Calculated properties

Task: estimate the optB86b-vdW result for the (001) surface plane of Mg$_{5}$Rh$_{4}$Ga$_{2}$ (P$\bar{1}$, #2) (film 14.9 angstroms in thickness).
Answer: E$_{vac}$ − E$_{F}$ 4.51 eV

Task: estimate the r2SCAN+D3(BJ)-ATM+SOC result for the (001) surface plane of ScHf$_{4}$N$_{4}$ (I4/m, #87) (film 4.5 angstroms in thickness).
Answer: DOS near E$_{F}$ (about ±0.2 eV) 0.394 states/eV per atom

Task: estimate the r²SCAN result for BaSr$_{2}$Pd (Cmcm, #63).
Answer: mean atomic volume 41.9 Å³/atom

Task: estimate the HISS+SOC result for the (110) surface plane of TiIrCuAl (F$\bar{4}$3m, #216) (film 10.7 angstroms in thickness).
Answer: theoretical band gap 0.00 eV

Q: What does r²SCAN give for Cs$_{4}$STe (R$\bar{3}$m, #166)?
A: The bulk modulus B$_{0}$ is 13 GPa.

Q: What does HSE06 give for CdHgS$_{2}$ (I$\bar{4}$2d, #122)?
A: The E$_{form}$ is -0.52 eV per atom.

Q: What does LDA give for the (100) surface plane of Cu$_{3}$Ge (I4/mmm, #139) (film 14.7 angstroms in thickness) (remark: doubtful)?
A: The DOS near E$_{F}$ (about ±0.2 eV) is 0.374 states/eV per atom.

Task: estimate the r2SCAN+SOC result for a neutral I-site vacancy in Cs$_{2}$NbCl$_{4}$I$_{2}$ (I4/mmm, #139) (cell size N$_{atoms}$ = 36).
Answer: DOS near E$_{F}$ (about ±0.4 eV) 0.788 states/eV per atom

Task: estimate the r2SCAN+D3(BJ)-ATM result for BaInTaO$_{5}$ (C2/c, #15).
Answer: mean atomic volume 15.5 Å³/atom

Task: estimate the PBEsol result for a substitutional Zr impurity at the Y site (site 1 of 2) in LaY$_{2}$LuO$_{6}$ (R3, #146) (site fraction 1/6).
Answer: length of lattice vector a 5.813 Å, c 14.88 Å, average nearest-neighbor distance at the 6-coordinate dopant site 2.166 Å and change in cell volume per atom -0.728 %

Task: estimate the PET-OMAD-S (machine-learned potential) result for a substitutional As impurity at the Si site (next to 4 Mo, 1 Si and 4 Ti) in Ti$_{2}$Mo$_{3}$Si$_{4}$ (P2$_{1}$/c, #14) (site fraction 1/16).
Answer: substitution energy 0.51 eV

Q: What does PET-OMat-S (machine-learned potential) give for IrPt$_{2}$Al$_{4}$ (C2/m, #12)?
A: The mean atomic volume is 15.5 Å³/atom.

Task: estimate the r²SCAN result for Zr substituting for Hf (8-fold site) in Hf5Ir3 (P63/mcm) (1 in 20).
Answer: DOS near E$_{F}$ (about ±0.4 eV) 0.821 states/eV per atom

Task: estimate the HSE06 result for Pb substituting for Ba (11-fold site) in Ba2PN3 (P-1) (1 in 12).
Answer: length of lattice vector a 5.930 Å, unit-cell parameter b 6.253 Å, c 6.940 Å and change in cell volume per atom 0.261 %

Q: What does r²SCAN give for the (10$\bar{1}$0) surface plane of La$_{2}$Sc (R32, #155) (film 5.3 angstroms in thickness)?
A: The specific surface energy is 0.85 J/m².

Task: estimate the r²SCAN result for the (010) surface of Ti2Ni (Cmcm) (8.6 Å film).
Answer: average nearest-neighbour interatomic distance 2.492 Å, extent of the slab's atomic coordinates along the surface normal 8.180 Å and minimum interatomic distance 2.304 Å